Within r²SCAN+rVV10, the reaction Zr* + 4 F* + 2 Hhfac(g) → Zr vacancy + ZrF2(hfac)2(g) + 2 HF(g) at a top Zr atom (originally bonded to 6 F) on β-ZrF4(-111) (1.80 nm² cell) (remark: this method missed its lab check on which materials etch) is found to have an overall reaction energy per atom removed of 2.33 eV. a (001) superlattice of anatase TiO2 and ZrO2 (3 and 1 cation planes in turn, stress-free, space group C2, the ideal anatase cell's axes a ≤ b) was studied in DFT-PBEsol (remark: not checked against measurements), where its lattice constant a equals 3.835 Å, its cell length b equals 3.835 Å, its unit-cell dimension c equals 9.826 Å, its V_cell/Z equals 36.12 Å³ and its largest departure of a unit-cell angle from 90° equals 0.1 deg. Within hybrid DFT (HSE06), near-interface oxygen vacancy in a-Al2O3/a-In3GaZn2O8 (at a depth of 0.4 Å in amorphous In3GaZn2O8 from interface 1) (remark: one site in one model; shallow levels aren't counted; a lower structure may be missing) is found to have an only stable charge state within the gap of amorphous In3GaZn2O8 of 2 e. Ca-substituted polar orthorhombic Hf0.5Zr0.5O2 with Ca on 3.12% of cation sites and 1.56% of the O sites vacant to compensate it ((001) layer under equibiaxial strain of -2%, one Zr16Hf15CaO63 special quasi-random cell, domain-wall-free switching with interchange of spacer and polar sublayers) was studied in r²SCAN+rVV10, where its average anion displacement during polarization switching, measured against the cations equals 0.563 Å and its path-averaged Z* per anion equals -2.04 e.